According to RPBE ΔSCF on r2SCAN+rVV10 geometries, a surface Mo atom (bonded to 10 Mo, and to C of the adsorbate; level with the adsorbate-free surface's top heavy atom; one of 3 alike) beside intact adsorbed CoCp2 on bare Mo(110) (coverage 0.89 per nm²) (remark: its lab check passed, but had no case like this; partly dissociated, with a bond stretched by over 18%) has a Mo 3d5/2 BE (vs. EF, one-point calibration to experiment) of 227.69 eV and a Mo 3d5/2 BE shift from the substrate signal of -0.21 eV.